Computed values

the surface reaction CH3CH(ads) + O(ads) → CH3C(ads) + OH(ads) on Ru(0001) was studied in rev-vdW-DF2 (remark: this method missed its lab check), where its Ea relative to separately adsorbed reactants equals 1.58 eV.
the reaction of adsorbed Al(CH3)3Br with adsorbed MoO2Br to form adsorbed Al(CH3)2Br and MoO2(CH3)Br on Mo(111) was studied in r2SCAN+rVV10//rev-vdW-DF2 (remark: the same calculation in rev-vdW-DF2 missed its lab check; close to its periodic image, so may depend on the cell's size; only an estimate, as no saddle converged; further bonds break past the saddle), where its Ea relative to separately adsorbed reactants equals 0.03 eV.